Computed values

| formula | space group | system | theory | remark | result | measured |
|---|---|---|---|---|---|---|
| Co2ZrSi2 | No. 69 | at a (110) biaxial strain of -1%, indices referred to the ordered structure's axes | PBE | - | DOS within ~0.4 eV of EF 0.581 states/eV per atom | - |
| AgAl | - | (11-20) film, about 9 Å thick | PBE+D3(BJ) | - | E_vac − EF 4.06 eV | - |
| Ca2PdCd | Amm2 | (010) surface, 4.2 Å film | revPBE | - | DOS within ~0.2 eV of EF 0.547 states/eV per atom | - |
| MnFePdNi(110) surface | No. 25 | slab thickness = 4.3 Å | LDA | doubtful: it includes the strain energy of another functional's geometry | specific surface energy 2.34 J m⁻² | - |
| ZnSnO3 | No. 12 | - | WC | - | electron effective mass m* 0.25 m_e | - |
| MgCdZn2S4 | No. 160 | - | MACE-MPA-0 (machine-learned potential) | - | modulus of rigidity (Hill average) 22.68 GPa; E_VRH 60.36 GPa; C11 91.24 GPa; C12 46.32 GPa; C13 37.16 GPa; C33 112.5 GPa | - |
| SrCu2As2(100) surface | No. 139 | slab thickness = 4.1 Å | PBEsol | - | E_vac − EF 3.46 eV | - |
| Bi2O2S(100) surface | No. 139 | slab thickness = 7.6 Å | PBEsol | - | electron affinity (EA) 3.35 eV | - |
| CdCuGe | No. 46 | - | PBEsol | - | atomic volume 16.5 Å^3/atom | - |
| Ga5AlAs6 | Cm | (010) surface, 12.2 Å film | PBE | - | mean NN distance 2.480 Å; geometric slab thickness excluding atomic radii 10.68 Å; min. internuclear distance 2.464 Å | - |
| MgCNi3 | R-3m | N substituting for C, 1 in 7 | r2SCAN | - | substitution energy E_sub -0.43 eV | - |
| Mo2Se3Te | - | sheet | PBEsol | - | valence band maximum below the vacuum level 5.16 eV | - |
| SnSSe | No. 186 | freestanding sheet, 1 ML | HSEsol | doubtful | electron affinity (EA) 5.27 eV | - |
| orthorhombic tridymite (SiO2) | C2221 | (110) surface, 13.1 Å film | PBE0@PBE | - | electron affinity (EA) 3.94 eV | SiO2 (amorphous): electron affinity 0.9 eV (300 K, approximate) |
| Al3PSb2 | Imm2 | (100) surface, 4.2 Å film | PBEsol | - | mean NN distance 2.418 Å; geometric slab thickness excluding atomic radii 2.910 Å; min. internuclear distance 2.299 Å | - |
| WMoSTe3 | No. 156 | neutral S_i defect, 24-atom cell, μi = μi(pure element) | rev-vdW-DF2 | - | ΔEf 2.50 eV | - |
| L10 NiPd(110) surface | - | slab thickness = 3.8 Å | PET-OMat-S (machine-learned potential) | - | specific surface energy 1.71 J m⁻² | - |
| MoVS3Se | No. 156 | P_Se defect, 1 of 4 replaced | PBE+D3(BJ) | - | DOS within ~0.4 eV of EF 0.465 states/eV per atom; spin polarization P close to the Fermi level -21.26 %; largest local magnetic moment (spin contribution) 0.704 Bohr magnetons | - |
| ScNbGa2 | No. 123 | - | PBE | doubtful: it includes the strain energy of another functional's geometry | E_f -0.38 eV atom⁻¹ | - |
| GeSiCSn(11-20) surface | No. 160 | slab thickness = 3.7 Å | WC | - | electron affinity (EA) 4.02 eV | - |
| YScInN3(11-20) surface | No. 156 | slab thickness = 8.4 Å | r2SCAN | - | electron affinity (EA) 2.57 eV | - |
| TaN | - | (10-10)-cut slab, thickness ~7 Å, Nb replacing the outermost Ta atoms | LDA | - | E_vac − EF 4.27 eV | - |
| HfTa2O6(10-10) surface | No. 164 | slab thickness = 6.3 Å | RPBE | - | valence band maximum below the vacuum level 4.31 eV | - |
| HgCdSe2 | No. 156 | - | HSEsol | - | theoretical energy gap 0.40 eV | - |